DFT results

triclinic B6Ca6MnO18Sc (P-1, No. 2) was studied in r2SCAN+U (remark: the magnetic order is undecided), where its largest atomic moment equals 3.35 μB, its magnetisation equals 0.13 T and its lead of parallel spins over the best other order equals 0.0 meV per magnetic atom.
Within r2SCAN, cubic Cl6MnRb2 (Fm-3m, No. 225) is found to have a largest atomic moment of 2.92 μB, a magnetisation of 0.00 T and a lead of parallel spins over the best other order of -3 meV per magnetic atom.
Within PBEsol, hexagonal Bi5MnNd3 (P6_3/mcm, No. 193) (remark: 4f moments left out) is found to have a largest atomic moment of 3.54 μB, a magnetisation of 0.16 T, a size of the spin polarisation at Fermi level of 32 % and a lead of parallel spins over the best other order of 16 meV per magnetic atom.
Within r2SCAN+U, triclinic O14P4SrV2 (P-1, No. 2) (remark: the magnetic order is undecided) is found to have a largest atomic moment of 1.55 μB, a magnetisation of 0.18 T and a lead of parallel spins over the best other order of 0.0 meV per magnetic atom.
Within r2SCAN+rVV10, Sc3BiO (Pm-3m) (remark: the magnetic order is undecided) is found to have a largest atomic moment of 0.31 μB, a magnetisation of 0.27 T, a size of the spin polarisation at Fermi level of 28 % and a lead of parallel spins over the best other order of 3 meV per magnetic atom.
orthorhombic AgCsNpS3 (Cmcm, No. 63) was studied in r2SCAN+rVV10 (remark: the magnetic order is undecided), where its largest atomic moment equals 2.99 μB and its magnetisation equals 0.22 T.
hexagonal Ga3Nb3Sb3Ti7 (P-62m, No. 189) was studied in r2SCAN+rVV10 (remark: the magnetic order is undecided), where its largest atomic moment equals 0.42 μB, its magnetisation equals 0.00 T, its size of the spin polarisation at Fermi level equals 0.00 % and its lead of parallel spins over the best other order equals -3 meV per magnetic atom.
Within r2SCAN+rVV10, rhombohedral MnO3Zn (R-3, No. 148) (remark: the magnetic order is undecided) is found to have a largest atomic moment of 2.51 μB, a magnetisation of 0.73 T and a lead of parallel spins over the best other order of 0.0 meV per magnetic atom.
inverse spinel FeGa2O4 (Imma, No. 74) was studied in r2SCAN, where its largest atomic moment equals 3.40 μB, its magnetisation equals 0.00 T and its lead of parallel spins over the best other order equals -27 meV per magnetic atom.
Within r2SCAN+U, triclinic Li4Nb2Ni3O16Ti3 (P1, No. 1) is found to have a largest atomic moment of 1.67 μB, a magnetisation of 0.00 T and a lead of parallel spins over the best other order of -2 meV per magnetic atom.
Within r2SCAN+rVV10, rhombohedral B6Fe2La5 (R-3m, No. 166) is found to have a largest atomic moment of 1.83 μB, a magnetisation of 0.00 T, a size of the spin polarisation at Fermi level of 0.00 % and a lead of parallel spins over the best other order of -65 meV per magnetic atom.
hexagonal Bi2FeGd6 (P-62m, No. 189) was studied in r2SCAN, where its largest atomic moment equals 7.52 μB, its magnetisation equals 2.05 T and its lead of parallel spins over the best other order equals -129 meV per magnetic atom.
Within r2SCAN+U, trigonal FeMo2O8Tl (P-3, No. 147) is found to have a largest atomic moment of 4.05 μB, a magnetisation of 0.00 T and a lead of parallel spins over the best other order of -2 meV per magnetic atom.
Within r2SCAN+rVV10, tetragonal IrMnO4 (I4_1md, No. 109) is found to have a largest atomic moment of 2.42 μB, a magnetisation of 0.00 T and a lead of parallel spins over the best other order of -32 meV per magnetic atom.
tetragonal Fe3Mn2Si (I4_1/amd, No. 141) was studied in r2SCAN, where its largest atomic moment equals 3.10 μB, its magnetisation equals 0.00 T, its size of the spin polarisation at Fermi level equals 0.00 % and its lead of parallel spins over the best other order equals -30 meV per magnetic atom.
tetragonal Ag2BiCa5 (I4/mcm, No. 140) was studied in r2SCAN, where its largest atomic moment equals 0.03 μB, its magnetisation equals 0.02 T and its size of the spin polarisation at Fermi level equals 23 %.